DFT results

| compound | case | method | remark | core-level Nb 3d5/2 binding energy (from the Fermi level, calibrated to one measured line) [eV] |
|---|---|---|---|---|
| Ir(111), with a quarter layer of O in fcc hollows (2×2) | Nb atom (bonded to 5 Cl, and to O of the surface) of intact adsorbed NbCl5, coverage 0.98 per nm² | RPBE ΔSCF on r2SCAN+rVV10 geometries | its lab check passed, but had no case like this; partly dissociated, with a bond stretched by over 18%; its calibration, in a metal, may not carry over; at best metastable, as a reacted form is lower; a bond of the surface opens; less sure for a transition metal in a compound | 205.16 |